Simulation summary

DFT (PBEsol) run on YSeH (P-6m2), +2.4% uniaxial strain along [11-20] finished: volume = 16.2 Å³/atom